According to r2SCAN+U+rVV10, MnSeO4·H2O in C2/c has a net magnetic moment of 0.0 μB/atom.

According to r2SCAN+rVV10, SiCCl3F3 in C2/m has a net magnetic moment of 0.0 μB/atom.

According to r2SCAN, U3MnSb5 in P6_3/mcm has a net magnetic moment of 1.3 μB/atom.

According to r2SCAN, Li2CdSi in P6_3/mmc has a net magnetic moment of 0.0 μB/atom.